First-principles data

monoclinic strontium selenite (SrSeO3) (P21/m, no. 11) by PET-MAD-S 1.6 (machine-learned potential) → Voigt–Reuss–Hill shear modulus 28.96 GPa, Hill-averaged Young's modulus 74.56 GPa, VRH Poisson's ratio 0.287, longitudinal wave speed cL in a polycrystal 4.566 km s⁻¹, isotropic aggregate VS 2.495 km s⁻¹, Debye temperature ΘD from the average sound velocity 333.6 K
cubic GeTiO3 by LAK → Voigt–Reuss–Hill shear modulus 90.71 GPa, Hill-averaged Young's modulus 234.2 GPa, elastic stiffness coefficient c11 321.8 GPa, elastic stiffness coefficient c12 119.5 GPa, elastic stiffness coefficient c44 84.35 GPa